Simulation summary

Within r2SCAN+SOC, a neutral Ga-on-Mg antisite defect in Ga₈AgMg₂ (P4/mmm) (33-atom cell) is found to have a density of states within about 0.4 eV of the Fermi level of 0.350 states/eV per atom.
Within LDA, the (11-20) surface of YSc2S3 (P-3m1) (5.6 Å film) is found to have a density of states within about 0.2 eV of the Fermi level of 0.653 states/eV per atom.
Within r2SCAN, In₂Ni₆N (Fm3̄m) is found to have an energy of formation of -0.11 eV per atom.
The (110) surface of NiAu4Zn3 (P4/mmm) (6.6 Å film) was studied in HSE06, where its work function equals 4.73 eV.
Within r2SCAN, the (001) surface of MgV5Ru6 (Immm) (12.6 Å film) is found to have a surface energy of 2.82 J/m².
Within HSE06, Ge on the In site in In₂Cu₉Ti (R3̄m) (1 in 8) is found to have a density of states within about 0.4 eV of the Fermi level of 0.383 states/eV per atom.
Within PBEsol, FeMn₃P₂ (Pmc2₁) is found to have a density of states within about 0.4 eV of the Fermi level of 0.849 states/eV per atom and a largest spin moment on one atom of 2.288 μB.
B on the Ge site (site 4 of 5) in SnGe₉ (Cm) (1 in 27) was studied in HSE06, where its density of states within about 0.4 eV of the Fermi level equals 0.114 states/eV per atom.
A neutral Zr vacancy (site 1 of 2) in HfZr2TaSe8 (P2/m) (24-atom cell, from the pure elements) was studied in optB88-vdW, where its defect formation energy equals 6.74 eV.
Within OFR2, neutral O in an interstitial position in Hf₂Se₃Te (C2/m) (24-atom cell) is found to have a density of states within about 0.4 eV of the Fermi level of 0.079 states/eV per atom.
A (112̄0)-oriented surface of AgPd (P6̄m2) (7.0 Å film) was studied in HSE06 (remark: doubtful: it includes the strain energy of another functional's geometry), where its surface energy equals 1.19 J/m².
NiCo₃ (Pmmn) was studied in TM, where its net moment equals 1.42 μB per atom.